Computed values

Calculations on Ba2ZrSnO6 [P4/mmm] with GGA-PBEsol yield a lattice constant a of 5.857 Å, a lattice constant c of 4.172 Å, a density of 6.735 g/cm³, a mean distance to the nearest neighbour of 2.242 Å and a mean distance from Ba to its 12 nearest neighbours of 2.936 Å.

With r²SCAN, we obtain for a (101)-oriented surface of AuTl2 [I4/mcm] (4.4 Å film) a work function of 3.70 eV.

With PW91, we obtain for the (001) surface of monoclinic HfO2 [P21/c] (13.1 Å film) an ionization energy of 6.95 eV.

With LDA+U, we obtain for a two-dimensional structure of GeCrTe3 [R-3] (2 layers) a largest spin moment on one atom of 3.408 μB.

Calculations on ordered Zr0.5Hf0.25Ti0.25O2 [Immm] with MACE-MPA-0 (machine-learned potential) yield an energy of mixing from ZrTiO4 and ZrHfO4 in the Cmmm structure of 9.247 meV/atom.

Calculations on a (100)-oriented surface of LaPt2GeSi [P4/nmm] (8.7 Å film) with GGA-PBE yield a mean distance to the nearest neighbour of 2.597 Å, a distance between the film's outermost nuclei of 6.813 Å and a shortest distance between two atoms of 2.408 Å.

Calculations on a (10-10)-oriented surface of CaNi2Si [P63/mmc] (6.8 Å film) with DFT-LDA (remark: doubtful: it includes the strain energy of another functional's geometry) yield a surface energy of 1.97 J/m2.

Calculations on O substituting for N in HfWN2 [P-6m2] (25% O) with GGA-PBE yield a lattice constant a of 2.938 Å and a lattice constant c of 6.108 Å.

With r2SCAN+D3(BJ), we obtain for a two-dimensional structure of BiSb5Se2Te7 [Cm] (2 layers) a cleavage energy of 0.30 J/m2.

Calculations on WGeSi [I4mm] with GGA-PBEsol yield an elastic constant C13 of 102.9 GPa, an elastic constant C33 of 456.2 GPa and an elastic constant C44 of 177.7 GPa.

Calculations on the (11-20) surface of InGaAlAs3 [P3m1] (8.3 Å film) with HSE yield a calculated band gap of 1.81 eV.

With PET-OMat-S (machine-learned potential), we obtain for a two-dimensional structure of HfSnS4 [C2/m] (1 layer) (remark: doubtful: it includes the strain energy of another functional's geometry) a formation energy of -0.94 eV/atom.

With GGA-PBE, we obtain for a (110)-oriented surface of B2 CoFe [Pm-3m] (12.1 Å film) a surface energy of 2.30 J/m2.

With r²SCAN, we obtain for a neutral Si vacancy defect (Vac_Si) (4-fold site) in ordered Ge1.5Si1.5N4 [Imm2] (28-atom cell, from the pure elements) (remark: doubtful: it includes the strain energy of another functional's geometry) a formation energy of 9.09 eV.

With GGA-PBEsol, we obtain for a (110)-oriented surface of Pt2Mo-type MoNi2 (10.5 Å film) a density of states within about 0.2 eV of the Fermi level of 0.856 states/eV per atom.

With GGA-PBE, we obtain for a (010)-oriented surface of GeSi2N4 [P21/m] (7.4 Å film) an ionization energy of 5.68 eV.

With r²SCAN, we obtain for Zr2CSn MAX phase [P63/mmc] a density of states within about 0.4 eV of the Fermi level of 0.336 states/eV per atom.

Calculations on a (10-10)-oriented surface of hexagonal Pd2Si (11.1 Å film) with GGA-PBEsol yield a density of states within about 0.2 eV of the Fermi level of 0.247 states/eV per atom.

With DFT-LDA, we obtain for the (10-10) surface of wurtzite AlP [P63mc] (13.5 Å film) an ionization energy of 5.74 eV.

Calculations on a (001)-oriented surface of ordered Hf0.5Ti0.5Si2 [P2/c] (8.4 Å film) with GGA-PBE (remark: doubtful: it includes the strain energy of another functional's geometry) yield a surface energy of 2.12 J/m2.

With GGA-PBEsol, we obtain for neutral antisite Al on the Ga sublattice (Al_Ga) in AuGaAl [I-4m2] (under +4.5% of biaxial strain in the (001) plane, 24-atom cell) a density of states within about 0.4 eV of the Fermi level of 0.299 states/eV per atom.

Calculations on a (001)-oriented surface of CaC2-type BaO2 (10.3 Å film) with r²SCAN yield a surface energy of 0.34 J/m2.

With PW91, we obtain for Sn-site As (As_Sn) (site 2 of 4) in AgAuNi4Sn4 [Pm] (25% As) a density of states within about 0.4 eV of the Fermi level of 0.394 states/eV per atom.

Calculations on a neutral Cd vacancy defect (Vac_Cd) (site 1 of 4) in Cd4Hg2SSe5 [Cm] (36-atom cell, from the pure elements) with GGA-PBE yield a formation energy of 3.01 eV.